DFT results

Crystal  Symmetry  Method  Result
RbYPo2  R-3m  HSE06  theoretical minimum direct energy gap 2.34 eV; theoretical band gap with SOC 0.85 eV; theoretical smallest direct gap including spin–orbit coupling (SOC) 1.46 eV
orthorhombic CaAu2In5  Immm, no. 71  r2SCAN  interband contribution to ε2 at 3 eV 12; interband contribution to ε2 at 5 eV 2.8